MACE-MPA-0 (machine-learned potential) run on Ca3Zn2O5 (space group R-3m) finished: C44 = 48.81 GPa
PET-OMat-S+D3(BJ) (machine-learned potential) run on Bi3Sb5 (space group R3m) finished: C44 = 24.31 GPa, νH = 0.284, longitudinal sound speed in the polycrystalline material = 2.839 km s⁻¹, transverse wave speed cT in a polycrystalline solid = 1.561 km s⁻¹, Debye temperature derived from elastic moduli = 162.9 K
GFN1-xTB (tight binding) run on Sn5Si3 (space group R3m) finished: C44 = 17.18 GPa
PET-MAD-S 1.6 (machine-learned potential) run on Ti3Ge2Si (space group P6_3/mmc) finished: C44 = 108.4 GPa
MACE-MPA-0 (machine-learned potential) run on Y2InGaS6 (space group P-6m2) finished: C44 = 29.80 GPa, νH = 0.390, longitudinal sound speed in the polycrystalline material = 4.817 km s⁻¹, transverse wave speed cT in a polycrystalline solid = 2.047 km s⁻¹, Debye temperature derived from elastic moduli = 238.6 K
GFN1-xTB (tight binding) run on AlGa3P3N (space group R3m) finished: C44 = 32.32 GPa, νH = 0.277, empirical-model Hv = 5.725 GPa, longitudinal sound speed in the polycrystalline material = 5.839 km s⁻¹, transverse wave speed cT in a polycrystalline solid = 3.245 km s⁻¹, Debye temperature derived from elastic moduli = 397.9 K
EAM (force field) run on Ti7Ag3Al4 (space group P4mm) finished: C44 = 33.37 GPa
PET-MAD-S 1.6+D3(BJ) (machine-learned potential) run on wurtzite GaAs (space group P63mc) finished: C44 = 33.37 GPa, νH = 0.244, empirical-model Hv = 6.167 GPa, longitudinal sound speed in the polycrystalline material = 4.751 km s⁻¹, transverse wave speed cT in a polycrystalline solid = 2.764 km s⁻¹, Debye temperature derived from elastic moduli = 323.6 K [experiment: GaAs (F-43m): Poisson's ratio 0.24, longitudinal speed of sound 5.15 km/s (acoustic velocity for backward Brillouin scattering), transverse speed of sound 3.35 km/s (300 K); GaAs (sphalerite, F-43m): Vickers hardness 7.5 GPa (50 g load); GaAs (zincblende, F-43m): Debye temperature 344 K (300 K)]
rigid-ion Morse (force field) run on Ca2TiSnO6 (space group P4/mmm) finished: C44 = 97.09 GPa, νH = 0.254, longitudinal sound speed in the polycrystalline material = 7.994 km s⁻¹, transverse wave speed cT in a polycrystalline solid = 4.588 km s⁻¹, Debye temperature derived from elastic moduli = 659.8 K
PET-OMat-S (machine-learned potential) run on TiWRu2 (space group P4/mmm) finished: C44 = 121.0 GPa
GFN1-xTB (tight binding) run on In6AlBN8 (space group P-42m) finished: C44 = 44.81 GPa
PET-OMat-S (machine-learned potential) run on Hf3Mo2N5 (space group R-3m) finished: C44 = 190.4 GPa, νH = 0.347, longitudinal sound speed in the polycrystalline material = 5.713 km s⁻¹, transverse wave speed cT in a polycrystalline solid = 2.765 km s⁻¹, Debye temperature derived from elastic moduli = 415.0 K
PBE+D3(BJ) run on SnBi2Sb2Te7 (space group P-3m1) finished: C44 = 40.86 GPa
Stillinger-Weber (force field) run on Cd2Zn2S3Se (space group P3m1) finished: C44 = 29.57 GPa, νH = 0.303, longitudinal sound speed in the polycrystalline material = 5.038 km s⁻¹, transverse wave speed cT in a polycrystalline solid = 2.680 km s⁻¹, Debye temperature derived from elastic moduli = 314.8 K
GGA-PBE run on palladium finished: C44 = 61.79 GPa, νH = 0.385, longitudinal sound speed in the polycrystalline material = 4.412 km s⁻¹, transverse wave speed cT in a polycrystalline solid = 1.909 km s⁻¹, Debye temperature derived from elastic moduli = 258.7 K [experiment: C44 72 GPa (fcc, 300 K), Poisson's ratio 0.39 (296 K, annealed), longitudinal speed of sound 4540 m/s (fcc, 293 K), transverse speed of sound 1900 m/s (fcc), Debye temperature 275 K]
revPBE run on cubic RbPbI3 (space group Pm-3m) finished: C44 = 3.22 GPa, νH = 0.304, longitudinal sound speed in the polycrystalline material = 2.240 km s⁻¹, transverse wave speed cT in a polycrystalline solid = 1.188 km s⁻¹, Debye temperature derived from elastic moduli = 104.1 K